η-Cu2In in P63/mmc by AM05 -> E<sub>form</sub> 0.09 eV/atom [experiment: formation enthalpy = -24 kJ/mol, or -0.0829 eV/atom (η)]
TiWMn<sub>4</sub> in No. 216 by MS2 -> V/N 12.0 A^3/atom